Relaxed structures from a DFT study of interstitial Zr at the Frank partial of vacancy type in Si (Fd-3m)

They can include metastable forms and reference structures, such as a clean host or a free molecule. Learned potentials proposed many of the starting structures, and made any amorphous part.

The defect in the dipole's cell (Si616Zr), relaxed in r2SCAN:
617
Lattice="21.269 -20.057 -2.2998 19.0102 20.057 1.6686 0 0 15.3992" pbc="T T T"
Si 31.872 -7.099 -0.554
Si 34.029 -6.041 -0.575
Si 34.041 -3.635 -0.591
Si 29.657 -3.352 -0.615
Si 36.278 -2.78 -0.615
Si 22.992 -13.397 -0.359
Si 23.017 -11.048 -0.363
Si 29.716 -10.623 -0.449
Si 25.242 -10.193 -0.389
Si 25.263 -7.843 -0.388
Si 20.741 -7.29 -0.359
Si 27.445 -6.876 -0.403
Si 20.732 -4.985 -0.354
Si 27.503 -4.531 -0.421
Si 22.931 -4.206 -0.377
Si 18.601 -1.133 -0.369
Si 18.438 -17.272 -0.337
Si 20.711 -16.525 -0.345
Si 20.738 -14.177 -0.34
Si 16.215 -13.276 -0.303
Si 16.217 -10.924 -0.295
Si 18.495 -10.321 -0.329
Si 18.504 -8.007 -0.338
Si 14.02 -6.874 -0.294
Si 14.038 -4.541 -0.329
Si 16.345 -4.167 -0.344
Si 22.747 -1.926 -0.309
Si 24.854 -1.104 -0.272
Si 11.761 -9.701 -0.197
Si 11.73 -7.316 -0.165
Si 24.789 1.166 -0.164
Si 7.357 -6.049 -0.086
Si 27.042 1.489 -0.077
Si 7.391 -3.633 -0.043
Si 9.661 -2.885 -0.048
Si 2.817 -0.383 0.043
Si 7.312 0.434 0.131
Si 9.548 -0.352 0.242
Si 30.754 0.719 1.056
Si 32.912 -0.352 1.217
Si 32.888 -2.829 1.321
Si 13.183 -1.367 1.275
Si 39.702 -0.378 1.306
Si 37.457 0.401 1.285
Si 30.743 -6.443 1.393
Si 30.826 -4.08 1.363
Zr 28.551 -2.31 1.435
Si 15.461 -1.139 1.432
Si 30.682 3.126 1.355
Si 32.949 3.759 1.361
Si 32.96 6.148 1.405
Si 26.367 -13.28 1.539
Si 26.389 -10.911 1.528
Si 28.577 -9.933 1.489
Si 28.612 -7.563 1.489
Si 24.113 -7.154 1.542
Si 26.27 -3.909 1.521
Si 15.435 1.125 1.529
Si 28.554 7.377 1.481
Si 28.521 9.759 1.514
Si 21.859 -17.291 1.578
Si 24.118 -16.499 1.57
Si 17.324 -14.11 1.615
Si 24.137 -14.139 1.563
Si 19.6 -13.419 1.591
Si 19.623 -11.079 1.592
Si 21.876 -10.32 1.567
Si 15.116 -10.079 1.639
Si 21.886 -7.985 1.565
Si 15.11 -7.738 1.626
Si 17.401 -7.235 1.592
Si 17.423 -4.938 1.582
Si 24.074 -4.817 1.562
Si 19.642 -4.221 1.576
Si 12.967 -3.652 1.594
Si 19.616 -1.916 1.565
Si 21.759 -1.142 1.623
Si 17.541 1.95 1.602
Si 26.254 4.59 1.636
Si 26.266 6.922 1.607
Si 21.787 8.042 1.65
Si 21.799 10.36 1.647
Si 24.08 10.985 1.612
Si 24.093 13.345 1.623
Si 12.841 -10.624 1.712
Si 25.963 -1.523 1.712
Si 21.705 1.158 1.68
Si 17.36 4.228 1.677
Si 23.953 4.187 1.652
Si 12.776 4.413 1.739
Si 19.56 5.007 1.665
Si 19.548 7.314 1.673
Si 14.991 7.805 1.714
Si 15.021 10.166 1.718
Si 17.249 11.044 1.686
Si 17.277 13.396 1.686
Si 19.533 14.187 1.662
Si 19.561 16.538 1.67
Si 21.835 17.291 1.661
Si 8.412 -6.99 1.823
Si 10.657 -6.363 1.786
Si 10.662 -3.947 1.835
Si 27.691 0.241 1.832
Si 23.852 1.913 1.776
Si 12.804 6.789 1.755
Si 10.571 10.562 1.763
Si 3.975 -3.551 1.91
Si 6.246 -2.803 1.899
Si 3.994 2.794 1.945
Si 10.695 3.138 1.933
Si 6.23 3.65 1.935
Si 6.24 6.04 1.91
Si 8.42 7.035 1.876
Si 6.194 -0.391 2.03
Si 3.956 0.403 1.98
Si 10.567 0.675 2.224
Si 29.811 -0.419 2.832
Si 12.608 -0.12 3.143
Si 34.088 0.43 3.145
Si 34.043 -3.64 3.233
Si 36.279 -2.78 3.232
Si 36.318 -0.385 3.197
Si 31.879 -7.107 3.325
Si 34.032 -6.045 3.266
Si 34.036 2.851 3.272
Si 36.306 3.581 3.264
Si 29.639 4.041 3.343
Si 31.877 7.051 3.349
Si 29.715 -10.624 3.415
Si 27.422 -6.905 3.4
Si 27.485 -4.565 3.438
Si 29.618 -3.518 3.372
Si 16.458 -1.899 3.377
Si 14.225 1.58 3.448
Si 29.626 6.441 3.393
Si 18.438 -17.274 3.514
Si 20.71 -16.528 3.506
Si 20.737 -14.18 3.512
Si 22.99 -13.403 3.492
Si 16.19 -13.31 3.548
Si 23.012 -11.057 3.488
Si 18.482 -10.337 3.523
Si 25.236 -10.208 3.458
Si 18.496 -8.019 3.515
Si 25.248 -7.864 3.46
Si 20.734 -7.298 3.498
Si 20.722 -4.992 3.503
Si 14.038 -4.542 3.521
Si 16.344 -4.167 3.507
Si 22.92 -4.213 3.512
Si 18.6 -1.134 3.481
Si 18.545 1.165 3.531
Si 27.341 3.675 3.546
Si 25.177 7.782 3.537
Si 25.172 10.125 3.529
Si 27.444 10.682 3.458
Si 16.201 -10.949 3.556
Si 14.019 -6.874 3.557
Si 22.747 -1.933 3.56
Si 20.686 1.939 3.592
Si 13.977 3.864 3.639
Si 20.655 4.245 3.585
Si 16.164 4.82 3.612
Si 22.874 4.963 3.575
Si 16.159 7.147 3.63
Si 22.89 7.262 3.57
Si 18.385 7.996 3.603
Si 18.401 10.329 3.605
Si 13.878 10.884 3.648
Si 20.654 11.1 3.577
Si 13.905 13.263 3.641
Si 20.679 13.439 3.582
Si 16.131 14.14 3.614
Si 22.956 14.143 3.556
Si 16.153 16.505 3.607
Si 18.411 17.301 3.598
Si 11.76 -9.702 3.655
Si 11.729 -7.317 3.686
Si 24.855 -1.116 3.681
Si 24.893 1.154 3.706
Si 11.668 7.479 3.693
Si 11.705 9.866 3.692
Si 7.356 -6.049 3.764
Si 7.391 -3.633 3.806
Si 9.661 -2.885 3.802
Si 27.193 1.361 3.823
Si 9.56 6.312 3.803
Si 2.817 -0.383 3.894
Si 0.57 0.39 3.872
Si 7.366 2.869 3.864
Si 9.549 3.883 3.851
Si 7.311 0.435 3.981
Si 9.547 -0.351 4.092
Si 30.753 0.406 4.925
Si 32.977 -0.408 5.046
Si 13.184 -1.367 5.125
Si 37.455 0.398 5.136
Si 32.931 -2.855 5.165
Si 39.701 -0.379 5.158
Si 30.632 2.94 5.22
Si 32.897 3.68 5.217
Si 28.573 -9.898 5.34
Si 28.603 -7.508 5.33
Si 30.741 -6.386 5.257
Si 30.804 -3.978 5.286
Si 15.462 -1.138 5.282
Si 32.926 6.095 5.256
Si 28.555 7.379 5.338
Si 21.861 -17.289 5.429
Si 24.119 -16.495 5.422
Si 24.14 -14.134 5.414
Si 19.595 -13.424 5.441
Si 26.369 -13.27 5.392
Si 19.62 -11.085 5.443
Si 26.393 -10.896 5.38
Si 21.874 -10.323 5.418
Si 21.892 -7.99 5.418
Si 17.396 -7.24 5.443
Si 24.118 -7.154 5.395
Si 17.417 -4.943 5.433
Si 24.126 -4.824 5.413
Si 19.634 -4.225 5.431
Si 26.322 -3.894 5.378
Si 12.967 -3.652 5.444
Si 19.608 -1.919 5.417
Si 15.432 1.126 5.378
Si 26.271 6.905 5.448
Si 28.52 9.76 5.369
Si 17.318 -14.12 5.466
Si 15.109 -10.089 5.489
Si 15.106 -7.745 5.476
Si 21.749 -1.146 5.481
Si 21.72 1.155 5.514
Si 17.539 1.95 5.45
Si 17.36 4.229 5.526
Si 23.955 4.191 5.499
Si 26.262 4.567 5.471
Si 19.56 5.008 5.514
Si 19.547 7.314 5.522
Si 21.786 8.04 5.498
Si 21.799 10.359 5.496
Si 17.248 11.044 5.535
Si 24.079 10.986 5.46
Si 24.092 13.346 5.472
Si 17.276 13.397 5.534
Si 19.532 14.188 5.512
Si 19.561 16.538 5.52
Si 21.834 17.291 5.51
Si 12.835 -10.637 5.561
Si 10.657 -6.363 5.636
Si 26.105 -1.601 5.566
Si 23.869 1.919 5.606
Si 12.775 4.413 5.588
Si 12.803 6.789 5.605
Si 14.99 7.806 5.563
Si 15.02 10.166 5.567
Si 10.572 10.557 5.636
Si 8.411 -6.989 5.673
Si 10.662 -3.946 5.685
Si 6.245 -2.801 5.748
Si 8.419 7.034 5.734
Si 3.974 -3.55 5.759
Si 27.709 0.117 5.837
Si 3.956 0.403 5.832
Si 3.993 2.794 5.796
Si 10.694 3.138 5.783
Si 6.23 3.65 5.787
Si 6.239 6.04 5.764
Si 6.194 -0.39 5.88
Si 10.565 0.675 6.073
Si 29.735 -0.674 6.782
Si 36.316 -0.39 7.05
Si 12.605 -0.12 6.991
Si 34.081 0.412 7.005
Si 34.035 -6.052 7.119
Si 34.052 -3.65 7.098
Si 29.59 -3.147 7.116
Si 36.284 -2.786 7.085
Si 34.031 2.829 7.125
Si 36.301 3.573 7.115
Si 31.872 -7.098 7.177
Si 16.459 -1.9 7.228
Si 29.626 3.988 7.184
Si 29.624 6.407 7.233
Si 31.868 7.032 7.198
Si 22.997 -13.388 7.342
Si 23.026 -11.037 7.338
Si 29.713 -10.612 7.26
Si 25.255 -10.169 7.31
Si 25.288 -7.81 7.311
Si 20.733 -7.3 7.346
Si 27.479 -6.81 7.274
Si 20.73 -4.994 7.35
Si 27.513 -4.433 7.287
Si 22.931 -4.221 7.343
Si 18.601 -1.135 7.334
Si 14.222 1.581 7.296
Si 27.443 10.683 7.309
Si 18.438 -17.274 7.364
Si 20.712 -16.524 7.356
Si 20.741 -14.174 7.361
Si 16.183 -13.318 7.398
Si 16.197 -10.956 7.406
Si 18.479 -10.341 7.373
Si 18.495 -8.023 7.365
Si 14.018 -6.876 7.406
Si 14.036 -4.544 7.371
Si 16.342 -4.168 7.357
Si 22.765 -1.94 7.402
Si 18.553 1.165 7.373
Si 20.697 1.937 7.429
Si 27.323 3.677 7.403
Si 20.656 4.243 7.432
Si 22.874 4.962 7.424
Si 22.89 7.261 7.418
Si 25.178 7.777 7.377
Si 25.172 10.122 7.373
Si 20.653 11.101 7.425
Si 20.679 13.44 7.431
Si 22.955 14.145 7.405
Si 18.411 17.301 7.448
Si 11.758 -9.707 7.503
Si 11.728 -7.32 7.535
Si 24.877 -1.125 7.473
Si 13.976 3.865 7.488
Si 16.163 4.821 7.46
Si 16.158 7.148 7.479
Si 11.672 7.472 7.549
Si 18.383 7.998 7.451
Si 18.4 10.33 7.454
Si 13.88 10.884 7.499
Si 13.905 13.265 7.489
Si 16.132 14.139 7.464
Si 16.153 16.503 7.456
Si 7.355 -6.045 7.612
Si 24.847 1.144 7.556
Si 11.711 9.856 7.552
Si 7.39 -3.631 7.656
Si 9.661 -2.884 7.651
Si 2.817 -0.383 7.745
Si 0.57 0.391 7.723
Si 27.125 1.382 7.7
Si 7.367 2.868 7.715
Si 9.55 3.881 7.703
Si 9.563 6.308 7.657
Si 7.312 0.434 7.832
Si 9.548 -0.35 7.943
Si 30.726 0.362 8.791
Si 32.963 -0.419 8.904
Si 30.738 -3.892 9.043
Si 32.914 -2.859 9.017
Si 13.18 -1.366 8.973
Si 39.699 -0.379 9.009
Si 37.452 0.398 8.988
Si 30.721 -6.331 9.085
Si 15.458 -1.138 9.129
Si 30.616 2.913 9.068
Si 32.886 3.661 9.066
Si 32.918 6.081 9.107
Si 26.371 -13.263 9.24
Si 26.397 -10.888 9.229
Si 28.578 -9.892 9.19
Si 28.617 -7.503 9.187
Si 24.125 -7.14 9.242
Si 26.318 -3.858 9.23
Si 15.434 1.126 9.221
Si 28.553 7.364 9.18
Si 28.52 9.751 9.213
Si 21.862 -17.288 9.277
Si 24.121 -16.492 9.27
Si 17.318 -14.119 9.315
Si 24.142 -14.13 9.263
Si 19.596 -13.421 9.29
Si 19.623 -11.082 9.291
Si 21.877 -10.316 9.266
Si 15.108 -10.089 9.338
Si 21.898 -7.984 9.265
Si 15.106 -7.745 9.325
Si 17.396 -7.24 9.292
Si 17.421 -4.942 9.282
Si 24.13 -4.811 9.257
Si 19.64 -4.226 9.278
Si 12.965 -3.652 9.293
Si 19.62 -1.92 9.265
Si 21.765 -1.151 9.326
Si 17.54 1.951 9.291
Si 23.949 4.184 9.348
Si 26.25 4.58 9.321
Si 26.264 6.914 9.296
Si 21.785 8.044 9.344
Si 21.798 10.362 9.343
Si 24.078 10.987 9.305
Si 24.092 13.347 9.319
Si 12.834 -10.637 9.409
Si 26.08 -1.568 9.408
Si 21.699 1.151 9.365
Si 17.36 4.23 9.373
Si 12.778 4.41 9.441
Si 19.559 5.009 9.36
Si 19.547 7.315 9.369
Si 14.992 7.806 9.414
Si 15.022 10.167 9.418
Si 17.249 11.044 9.386
Si 17.277 13.397 9.385
Si 19.533 14.187 9.362
Si 19.561 16.537 9.37
Si 21.835 17.291 9.361
Si 8.411 -6.986 9.519
Si 10.656 -6.362 9.483
Si 10.661 -3.946 9.534
Si 23.842 1.91 9.458
Si 12.807 6.785 9.46
Si 10.572 10.564 9.486
Si 3.975 -3.552 9.61
Si 6.245 -2.802 9.599
Si 3.995 2.796 9.646
Si 10.695 3.137 9.634
Si 6.231 3.652 9.637
Si 6.241 6.044 9.614
Si 8.419 7.042 9.581
Si 6.194 -0.391 9.731
Si 27.688 0.148 9.702
Si 3.956 0.404 9.682
Si 10.569 0.675 9.926
Si 29.704 -0.656 10.679
Si 12.611 -0.119 10.843
Si 34.049 -3.647 10.945
Si 29.583 -3.127 10.947
Si 36.282 -2.783 10.933
Si 36.308 -0.388 10.902
Si 34.07 0.413 10.859
Si 31.86 -7.069 11.006
Si 34.032 -6.046 10.972
Si 34.028 2.829 10.976
Si 36.299 3.573 10.963
Si 29.621 3.987 11.033
Si 31.866 7.032 11.046
Si 29.714 -10.608 11.109
Si 27.481 -6.802 11.122
Si 27.517 -4.422 11.128
Si 16.456 -1.899 11.073
Si 14.233 1.578 11.146
Si 29.621 6.408 11.079
Si 18.441 -17.271 11.212
Si 20.714 -16.522 11.204
Si 20.743 -14.172 11.209
Si 22.999 -13.386 11.19
Si 16.186 -13.312 11.247
Si 23.029 -11.034 11.185
Si 18.482 -10.337 11.221
Si 25.257 -10.165 11.158
Si 18.498 -8.019 11.213
Si 25.292 -7.805 11.158
Si 20.738 -7.297 11.194
Si 20.736 -4.99 11.199
Si 14.037 -4.541 11.219
Si 16.343 -4.167 11.204
Si 22.939 -4.216 11.193
Si 18.597 -1.133 11.174
Si 18.537 1.166 11.221
Si 27.314 3.705 11.25
Si 25.171 7.79 11.222
Si 25.169 10.131 11.22
Si 27.442 10.687 11.151
Si 16.2 -10.951 11.254
Si 11.76 -9.7 11.35
Si 14.019 -6.873 11.254
Si 22.772 -1.936 11.257
Si 24.885 -1.119 11.338
Si 20.674 1.941 11.273
Si 13.98 3.86 11.338
Si 20.651 4.247 11.28
Si 16.166 4.82 11.311
Si 22.868 4.968 11.269
Si 16.161 7.147 11.33
Si 22.886 7.266 11.264
Si 18.386 7.996 11.302
Si 18.402 10.329 11.305
Si 20.655 11.1 11.276
Si 13.905 13.263 11.343
Si 20.68 13.439 11.282
Si 16.133 14.138 11.315
Si 22.957 14.143 11.255
Si 16.157 16.502 11.309
Si 18.414 17.301 11.299
Si 11.729 -7.316 11.383
Si 24.824 1.15 11.407
Si 11.672 7.474 11.398
Si 11.71 9.859 11.4
Si 13.881 10.884 11.35
Si 7.356 -6.049 11.463
Si 7.391 -3.633 11.506
Si 9.661 -2.885 11.501
Si 27.091 1.422 11.548
Si 9.561 6.313 11.505
Si 2.816 -0.383 11.595
Si 0.569 0.392 11.573
Si 7.367 2.868 11.565
Si 9.549 3.884 11.552
Si 7.313 0.434 11.681
Si 9.548 -0.353 11.792
Si 30.698 0.359 12.699
Si 30.78 -3.912 12.831
Si 13.185 -1.366 12.825
Si 32.95 -0.402 12.767
Si 37.447 0.4 12.839
Si 30.722 -6.344 12.936
Si 32.931 -2.842 12.872
Si 39.696 -0.378 12.858
Si 30.616 2.921 12.918
Si 32.885 3.671 12.915
Si 28.572 -9.893 13.039
Si 28.604 -7.502 13.042
Si 15.464 -1.139 12.981
Si 32.921 6.09 12.955
Si 28.548 7.389 13.017
Si 21.861 -17.288 13.127
Si 24.119 -16.494 13.119
Si 24.14 -14.132 13.112
Si 19.601 -13.417 13.138
Si 26.368 -13.267 13.089
Si 19.627 -11.077 13.139
Si 26.393 -10.892 13.078
Si 21.88 -10.315 13.114
Si 21.901 -7.981 13.112
Si 17.399 -7.235 13.139
Si 24.129 -7.139 13.09
Si 17.42 -4.939 13.129
Si 24.146 -4.808 13.104
Si 19.638 -4.222 13.122
Si 26.344 -3.858 13.084
Si 12.967 -3.652 13.143
Si 19.605 -1.917 13.109
Si 15.438 1.125 13.078
Si 26.259 6.938 13.14
Si 28.519 9.767 13.057
Si 17.325 -14.109 13.163
Si 15.114 -10.079 13.186
Si 15.109 -7.738 13.173
Si 21.745 -1.142 13.162
Si 21.675 1.159 13.208
Si 17.545 1.95 13.15
Si 17.361 4.228 13.225
Si 23.943 4.202 13.195
Si 26.243 4.612 13.164
Si 19.56 5.007 13.213
Si 19.549 7.314 13.222
Si 21.787 8.04 13.198
Si 21.799 10.359 13.195
Si 17.25 11.043 13.236
Si 24.08 10.984 13.159
Si 24.092 13.345 13.171
Si 17.277 13.396 13.236
Si 19.533 14.187 13.213
Si 19.562 16.538 13.221
Si 21.835 17.291 13.211
Si 12.839 -10.623 13.257
Si 10.657 -6.362 13.334
Si 26.135 -1.558 13.254
Si 23.807 1.932 13.293
Si 12.78 4.407 13.288
Si 12.809 6.781 13.305
Si 14.993 7.805 13.264
Si 15.023 10.166 13.269
Si 10.567 10.582 13.324
Si 8.412 -6.989 13.371
Si 10.662 -3.946 13.384
Si 6.246 -2.803 13.448
Si 8.42 7.045 13.431
Si 3.975 -3.552 13.46
Si 27.704 0.211 13.519
Si 3.958 0.404 13.53
Si 3.995 2.797 13.495
Si 10.696 3.135 13.481
Si 6.231 3.654 13.486
Si 6.241 6.047 13.462
Si 6.195 -0.392 13.579
Si 10.568 0.673 13.773
Si 29.673 -0.521 14.649
Si 12.609 -0.12 14.692
Si 34.072 0.426 14.717
Si 36.307 -0.385 14.755
Si 34.038 2.85 14.822
Si 36.308 3.582 14.81
Si 16.459 -1.899 14.927
Si 29.622 4.055 14.857
Si 29.62 6.45 14.913
Si 31.873 7.051 14.892
Si 14.228 1.579 14.998
Si 27.444 10.684 15.006
Si 18.549 1.166 15.082
Si 20.691 1.94 15.141
Si 27.314 3.759 15.088
Si 20.654 4.245 15.135
Si 22.871 4.964 15.128
Si 22.889 7.263 15.12
Si 25.176 7.783 15.084
Si 25.171 10.126 15.077
Si 20.655 11.099 15.127
Si 20.68 13.438 15.132
Si 22.957 14.142 15.106
Si 18.411 17.301 15.148
Si 13.979 3.862 15.189
Si 16.165 4.819 15.161
Si 16.16 7.146 15.18
Si 11.672 7.474 15.238
Si 18.386 7.996 15.152
Si 11.71 9.859 15.234
Si 18.402 10.329 15.156
Si 13.88 10.886 15.2
Si 13.903 13.268 15.195
Si 16.131 14.139 15.165
Si 16.152 16.504 15.159
Si 0.57 0.392 15.42
Si 7.367 2.867 15.413
Si 9.551 3.88 15.399
Si 9.563 6.308 15.35
